orthorhombic Ga2SnO4 (space group Ama2)
functional: r²SCAN
shortest Ga–O bond length: 1.82 Å
shortest Sn–O bond length: 2.11 Å

Rb2BaCr2O8 (space group R-3m)
functional: r²SCAN
shortest Cr–O bond length: 1.63 Å
shortest Ba–O bond length: 2.75 Å
shortest Rb–O bond length: 2.87 Å

orthorhombic Pr3SbO7 (space group Cmcm)
functional: r²SCAN
shortest Sb–O bond length: 1.98 Å
shortest Pr–O bond length: 2.33 Å

Bi4In2S9 (space group P-3c1)
functional: r2SCAN+rVV10
shortest In–S bond length: 2.60 Å
shortest Bi–S bond length: 2.75 Å

orthorhombic ZnFeGaO4 (space group Imma)
functional: r2SCAN+U
shortest Zn–O bond length: 1.97 Å
shortest Ga–O bond length: 1.99 Å
shortest Fe–O bond length: 2.02 Å

defect chalcopyrite mercury thiogallate
functional: r²SCAN
shortest Ga–S bond length: 2.29 Å
shortest Hg–S bond length: 2.56 Å

monoclinic Y6C2N (space group C2/m)
functional: r2SCAN+rVV10
shortest Y–C bond length: 2.43 Å
shortest Y–N bond length: 2.43 Å

monoclinic YScGe2O7 (space group C2)
functional: r²SCAN
shortest Ge–O bond length: 1.74 Å
shortest Sc–O bond length: 2.09 Å
shortest Y–O bond length: 2.22 Å

orthorhombic La3NbO7 (space group Cmcm)
functional: r²SCAN
shortest Nb–O bond length: 1.99 Å
shortest La–O bond length: 2.34 Å

rhombohedral strontium uranate
functional: r²SCAN
shortest U–O bond length: 1.97 Å
shortest Sr–O bond length: 2.53 Å

orthorhombic NH4NiPO4·H2O (space group Pmn21)
functional: r2SCAN+U+rVV10
shortest H–O bond length: 0.98 Å
shortest N–H bond length: 1.03 Å
shortest P–O bond length: 1.52 Å
shortest Ni–O bond length: 2.02 Å

hexagonal Ba3CoSb2O9 (space group P63/mmc)
functional: r2SCAN+U
shortest Sb–O bond length: 1.93 Å
shortest Co–O bond length: 2.11 Å
shortest Ba–O bond length: 2.93 Å